DFT results

1. ordered NaBr0.25Cl0.75 (No. 221): RPA@r2SCAN mixing energy relative to NaBr and NaCl in the Fm-3m structure 9.621 meV atom⁻¹
2. ordered NaBr0.5Cl0.5 (No. 123): SOGGA mixing energy relative to NaBr and NaCl in the Fm-3m structure 11.85 meV atom⁻¹
3. ordered NaBr0.75Cl0.25 (No. 221): LDA mixing energy relative to NaBr and NaCl in the Fm-3m structure 9.486 meV atom⁻¹